First-principles data

| Crystal | System | Method | Remark | Result |
|---|---|---|---|---|
| amorphous In-Ga oxide (In:Ga = 3:1) | In atom (bonded to 6 O; 2.60 Å from the defect) at interstitial H (charge +1; as a hydroxyl; nearest metals In at 2.4 Å, In at 2.6 Å, In at 2.6 Å, In at 2.8 Å and In at 2.9 Å) | LAK on r2SCAN geometries | such values missed their lab check, which had only other elements; a learned potential made the glass | quadrupole coupling C_Q of ¹¹⁵In -117 MHz |
| gaseous TaOI | name: iodooxotantalum | ωB97M-V//ωB97X-D3(BJ) | not checked against measurements; a ground state's spin is unsure; lacks much of the ion's spin-orbit lowering | adiabatic electron affinity 2.00 eV |
| HCOOH* → HCO* + OH* on C2H5/Ru(10-15) (C2H5 precoverage = 5.9 nm⁻²) | in-plane cell area 1.35 nm² | rev-vdW-DF2 | this method missed its lab check on clean surfaces' barriers; the layer has a lower arrangement that the search missed; the barrier may be too high, as the path starts above the reactants' lowest state; the layer rearranges into a higher form than its reference, and a lower one may exist; the search may have missed a lower arrangement of the layer | energy of the transition state less that on the clean surface, both relative to the gas 1.09 eV |
| hydrogenated amorphous silicon carbide (SiC:H) with 42% H (modelled as Si40C44H60) | reaction Si-C + CH3OH → Si-OCH3 + H-C of one molecule with one Si-C bond, at one 1.88 Å bond picked as typical, with the attacked Si bonded to 3 C and 1 Si, and the leaving C to 2 H and 2 Si at angles of 101°, 113° and 116° to the bond | PBE0-D3(BJ) on r2SCAN+rVV10 geometries | barely checked against measurements; the glass is a bond-switching model; probably about 0.2 eV too low, to judge by coupled cluster on molecules | transition-state energy (relative to the free gas and the empty glass) 2.90 eV; activation barrier (from the molecule's lowest state beside the bond) 2.96 eV |